Calculated properties

Calculations on SnSiC4N8 in P-43m, #215 with r2SCAN+SOC (remark: doubtful: it includes the strain energy of another functional's geometry) yield an energy of mixing from SiC2N4 and SnC2N4 in the Pn-3m structure of -0.570 meV/atom.